First-principles data

crystal; space group; functional; result
NbRuIn2Sn3; Cmce; r²SCAN; atomic volume 22.2 Å^3/atom
Mn2Co4Ga intermetallic; R-3m; r²SCAN; net spin moment 1.64 μB per atom
Pt2Si; P-62m; r²SCAN; "shear modulus G 32 GPa; modulus of elasticity in tension 92 GPa"
nickel vanadium antimonide Ni2VSb; P63/mmc; r²SCAN; "ρ 8.43 g cm⁻³; E_compound − E_competing phases 131 meV per atom; cohesive energy 4.25 eV per atom; N(EF) 0.54 per eV per atom"
antiperovskite La3AlC; -; SCAN; theoretical band-gap energy 0.00 eV
scandium niobium nitride ScNbN2; P63/mmc; r²SCAN; "ρ 6.38 g cm⁻³; E_compound − E_competing phases -107 meV per atom; cohesive energy 6.88 eV per atom"
nickel scandium niobium oxide Ni2ScNbO6; R32; r2SCAN+U; atomic volume 10.9 Å^3/atom
YIF8; P-1; r2SCAN+rVV10; atomic volume 14.2 Å^3/atom